compound	symmetry	theory	result
BaMnGe2S6	C2/c	r2SCAN shifted to the HSE06 gap	refractive index at long wavelengths 2.41; electronic permittivity 5.79; refractive index at 589 nm 2.56; birefringence at long wavelengths 0.092; birefringence at 589 nm 0.119; onset of direct absorption at 1 per μm 2.70 eV
BeMgSe2	I-42d	r2SCAN shifted to the HSE06 gap	refractive index at long wavelengths 2.23; electronic permittivity 4.96; refractive index at 589 nm 2.31; birefringence at long wavelengths 0.009; birefringence at 589 nm 0.010; Abbe number 21
CaO6V2	P-31m	r2SCAN shifted to the HSE06 gap	refractive index at long wavelengths 2.44; electronic permittivity 5.96; refractive index at 589 nm 2.63; birefringence at long wavelengths 0.291; birefringence at 589 nm 0.391; Abbe number 8.9
BBaBiO4	P2_1/m	r2SCAN shifted to the HSE06 gap	refractive index at long wavelengths 2.00; electronic permittivity 4.01; refractive index at 589 nm 2.05; birefringence at long wavelengths 0.041; birefringence at 589 nm 0.048; Abbe number 27
PPtS	Pbcn	r2SCAN+rVV10 shifted to the HSE06 gap	refractive index at long wavelengths 3.13; electronic permittivity 9.79; refractive index at 589 nm 3.46; birefringence at long wavelengths 0.465; birefringence at 589 nm 0.479; onset of direct absorption at 1 per μm 2.67 eV
AlCl3H2	Cmcm	r2SCAN+rVV10 shifted to the HSE06 gap	refractive index at long wavelengths 1.64; electronic permittivity 2.70; refractive index at 589 nm 1.66; birefringence at long wavelengths 0.045; birefringence at 589 nm 0.048; Abbe number 51
Ba3Bi2	P-3m1	r2SCAN+rVV10 shifted to the HSE06 gap	refractive index at long wavelengths 3.22; electronic permittivity 10.3; refractive index at 589 nm 3.58; birefringence at long wavelengths 0.070; birefringence at 589 nm 0.470; onset of direct absorption at 1 per μm 0.89 eV
Cs2MgF4	I4/mmm	r2SCAN shifted to the HSE06 gap	refractive index at long wavelengths 1.53; electronic permittivity 2.33; refractive index at 589 nm 1.53; birefringence at long wavelengths 0.003; birefringence at 589 nm 0.003; Abbe number 86
C6H4N6O8Pb3	C2/c	r2SCAN+rVV10 shifted to the HSE06 gap	refractive index at long wavelengths 1.97; electronic permittivity 3.89; refractive index at 589 nm 2.02; birefringence at long wavelengths 0.261; birefringence at 589 nm 0.284; Abbe number 28
Fr2O3Pb2	I2_13	r2SCAN+rVV10 shifted to the HSE06 gap	refractive index at long wavelengths 2.13; electronic permittivity 4.56; refractive index at 589 nm 2.29; onset of direct absorption at 1 per μm 2.51 eV; calculated onset above band gap 0.02 eV; onset of direct absorption at 10 per μm 3.33 eV
HfPdSe2	P2_1/c	r2SCAN+rVV10 shifted to the HSE06 gap	refractive index at long wavelengths 3.36; electronic permittivity 11.3; refractive index at 589 nm 3.88; birefringence at long wavelengths 0.707; birefringence at 589 nm 0.816; onset of direct absorption at 1 per μm 1.05 eV
ULMOF-2 (C14H8Li2O4)	-	r2SCAN+rVV10 shifted to the HSE06 gap	refractive index at long wavelengths 1.90; electronic permittivity 3.60; refractive index at 589 nm 2.00; birefringence at long wavelengths 0.539; birefringence at 589 nm 0.697; Abbe number 11